HSE06 on r2SCAN geometries predicts that C2/m β-Ga2O3 with 2.5% Zr substitution on the Ga sublattice (9.5×10²⁰ dopants/cm³) (periodically repeated neutral dopants, site with 6 O neighbors, r2SCAN lattice constants of the pristine host, no SOC) (remark: this method missed its lab check) has a theoretical energy gap change due to doping, between the band edges of host character of -0.019 eV.
DFT-r2SCAN gives InGaZnO4 (R3m) doped with germanium to 7.7×10²⁰ atoms/cm³ (6.25% of the zinc sites) (Ga and Zn on separate crystal planes, periodically arranged neutral dopants, cell fixed to the undoped r2SCAN one, spin-orbit interaction omitted) (remark: the same calculation in HSE06 missed its lab check) a theoretical energy gap change due to doping, between the band edges of host character of -0.038 eV.
DFT-r2SCAN gives InGaZnO4 (space group R3m) doped with 3.1×10²¹ cm⁻³ Nb on 25% of the In sites (crystal with Ga and Zn in separate layers, periodic array of neutral dopants, at the undoped r2SCAN lattice, site symmetry 3m, no spin-orbit coupling) (remark: the same calculation in HSE06 missed its lab check; another form is close in energy, and other methods may prefer it; dopant states pin the Fermi level, so the carrier count is an estimate) a theoretical energy gap change due to doping, between the band edges of host character of 0.157 eV.
LAK on r2SCAN geometries gives Ge-substituted GaN (P63mc, Ga-site dopant fraction 2.08%, dopant density 9.2×10²⁰ cm⁻³) (periodic charge-neutral doping, pristine r2SCAN lattice constants, SOC not included) (remark: the same calculation in HSE06 missed its lab check) a theoretical energy gap change due to doping, between the band edges of host character of -0.048 eV.
DFT-r2SCAN predicts that 4H-SiC (P63mc) at a substitutional N doping level of 7.6×10²⁰/cm³ (1.56% of C lattice sites) (ordered neutral k-site dopants, 4 Si neighbors, undoped-host lattice (r2SCAN), site sym. 3m, w/o SOC) (remark: the same calculation in HSE06 missed its lab check; another form is close in energy, and other methods may prefer it) has a theoretical energy gap change due to doping, between the band edges of host character of -0.056 eV.
TASK on r2SCAN geometries predicts that 3C-SiC (F-43m) with Sb on 3.12% of the Si sites (1.5×10²¹ cm⁻³) (periodic array of neutral dopants, at the undoped r2SCAN lattice, no spin-orbit coupling) (remark: the same calculation in HSE06 missed its lab check) has a theoretical energy gap change due to doping, between the band edges of host character of -0.050 eV.
HSE06 on r2SCAN geometries gives Si3Ge (space group P-4m2) in which B replaces 3.12% of the Ge atoms (3.8×10²⁰ cm⁻³) (non-SOC calculation, ordered alloy host at its undoped r2SCAN lattice constants, periodic neutral impurity array) (remark: this method missed its lab check) a theoretical energy gap change due to doping, between the band edges of host character of -0.015 eV.
TASK on r2SCAN geometries gives heavily molybdenum-doped β-Ga2O3 (C2/m) with dopants occupying 8.33% of the gallium sites (3.2×10²¹ atoms/cm³) (periodically repeated neutral dopants, site with 6 O neighbors, r2SCAN lattice constants of the pristine host, no SOC) (remark: not checked against measurements; other states lie between the host-like edges) a theoretical energy gap change due to doping, between the band edges of host character of 0.315 eV.
DFT-r2SCAN gives F-43m SiGe containing 7.3×10²⁰ cm⁻³ of P_Si defects (3.12% of Si sites) (non-SOC calculation, ordered alloy host at its undoped r2SCAN lattice constants, periodic neutral impurity array) (remark: the same calculation in HSE06 missed its lab check) a theoretical energy gap change due to doping, between the band edges of host character of -0.007 eV.
LAK on r2SCAN geometries gives Si3Ge (space group P-4m2) in which Sb replaces 6.25% of the Ge atoms (7.5×10²⁰ cm⁻³) (non-SOC calculation, ordered alloy host at its undoped r2SCAN lattice constants, periodic neutral impurity array) (remark: the same calculation in HSE06 missed its lab check) a theoretical energy gap change due to doping, between the band edges of host character of -0.071 eV.
HSE06 on r2SCAN geometries predicts that F-43m InAs containing 5.6×10²⁰ cm⁻³ of C_As defects (3.12% of As sites) (periodic dopant array, charge state q = 0, cell fixed to the undoped r2SCAN+rVV10 lattice, no SOC) (remark: this method missed its lab check) has a theoretical energy gap change due to doping, between the band edges of host character of -0.104 eV.
HSE06 on r2SCAN geometries gives InGaZnO4 (space group R3m) doped with 1.4×10²¹ cm⁻³ Mg on 11.1% of the Zn sites (Ga and Zn on separate crystal planes, periodically arranged neutral dopants, cell fixed to the undoped r2SCAN one, spin-orbit interaction omitted) (remark: this method missed its lab check) a theoretical energy gap change due to doping, between the band edges of host character of 0.091 eV.
HSE06 on r2SCAN geometries gives N-doped Si (Fd-3m, 7.7×10²⁰ cm⁻³, 1.56 at.% substitutional N) (without spin-orbit coupling, r2SCAN cell size and shape kept as before doping, periodically spaced neutral dopants, local point group 3m) (remark: not checked against measurements; another form is close in energy, and other methods may prefer it; other states lie between the host-like edges) a theoretical energy gap change due to doping, between the band edges of host character of -0.020 eV and a theoretical HOMO–LUMO gap of the doped supercell over the sampled k-points of 0.679 eV.
r2SCAN on r2SCAN+rVV10 geometries predicts that 2H-phase MoSe2 (P63/mmc) with 4.17% Nb-for-Mo substitution (dopant concentration 6.7×10²⁰ cm⁻³) (layered bulk, neutral dopants in a periodic supercell, undoped r2SCAN+rVV10 lattice parameters, without SOC) (remark: the same calculation in HSE06 missed its lab check) has a theoretical energy gap change due to doping, between the band edges of host character of -0.031 eV.
DFT-r2SCAN gives F-43m SiGe containing 8.7×10²⁰ cm⁻³ of P_Si defects (3.7% of Si sites) (non-SOC calculation, ordered alloy host at its undoped r2SCAN lattice constants, periodic neutral impurity array) (remark: the same calculation in HSE06 missed its lab check) a theoretical energy gap change due to doping, between the band edges of host character of 0.003 eV.
HSE06 on r2SCAN geometries gives heavily iodine-doped β-Ga2O3 (C2/m) with dopants occupying 2.78% of the oxygen sites (1.6×10²¹ atoms/cm³) (periodic array of neutral dopants, site beside 3 Ga (1 of them tetrahedral), at the undoped r2SCAN lattice, no spin-orbit coupling) (remark: this method missed its lab check; forms that distort the whole host were lower) a theoretical energy gap change due to doping, between the band edges of host character of -0.004 eV.